Calculated properties

| Compound | Symmetry | Functional | B0 [GPa] |
|---|---|---|---|
| monoclinic Nb2SnO6 | C2/m, #12 | SevenNet-l3i5 (machine-learned potential) | 87 |